According to transition-state theory on r2SCAN+rVV10 (no better than guessing on published processes), the initial uptake of HfI4 after the inhibitor 3-hexyne (100 Pa; a layer with a one-molecule gap in each cell wherever it stays) on bare W(110) versus amorphous Si3N4 with 4.3 NH2 and 4.3 NH per nm² (precursor at 10 Pa) (remark: this method missed its lab check on sticking probabilities; first steps on ideal surfaces, not a film's selectivity; one patch of a glass that a learned potential made; the slab has a lower form; this approach missed its lab check on selectivity; uptake on Si3N4 may be too high; uptake on W(110) may be too high) has a log10 of the ratio of the uptake rate on W(110) to that on Si₃N₄ at 150 °C of 0.0, a log10 of the ratio of the uptake rate on W(110) to that on Si₃N₄ at 250 °C of 0.0 and a log10 of the ratio of the uptake rate on W(110) to that on Si₃N₄ at 350 °C of 0.0.